{"compound": "monoclinic AgCuIn2S2Te2", "space_group": "C2", "method": "r2SCAN0", "calculated electronic band gap [eV]": 1.9}